DFT results

Within r2SCAN+U+rVV10, Fr2LiCrCl6 in P-3m1 is found to have a first-neighbor distance r(Cr–Cl) of 2.37 angstrom, a first-neighbor distance r(Li–Cl) of 2.51 angstrom and a first-neighbor distance r(Fr–Cl) of 3.62 angstrom.